First-principles data

formula  symmetry  system  method  remark  result
YScCu  -  (110) film, about 12 Å thick (on the ordered crystal's own axes), with Zn for the outermost Cu  HSE  -  DOS within ~0.2 eV of EF 0.934 states/eV per atom
tetragonal IrCoGe4  P4/mmm  -  GGA-PBEsol  -  bulk modulus K 147 GPa
Pb3Sn2SSe4  I4/mmm  (100) surface, 4.2 Å film  r2SCAN+rVV10  -  ionisation energy 4.90 eV
orthorhombic CaMgS2 (001)  Cmcm  16.4 Å film  rSCAN  -  ionisation energy 5.41 eV
YbAl2Ge2  -  (0001) film, about 14 Å thick, with Ga for the outermost Al  HSE  doubtful  DOS within ~0.2 eV of EF 0.075 states/eV per atom
cubic NbRh7  Fm-3m  -  r²SCAN  -  DOS within ~0.4 eV of EF 1.016 states/eV per atom
BaYZn2Ge2  -  (11-20) film, about 8 Å thick (on the ordered crystal's own axes)  GGA-PBEsol  -  electron work function 3.41 eV
rhombohedral La2ZnPtO6 (11-20)  R-3  11.4 Å film  HISS+SOC  -  ionisation energy 6.97 eV